{"compound": "PdCoTiZr", "space_group": "P4mm", "method": "r²SCAN", "E_form [eV atom⁻¹]": -0.46}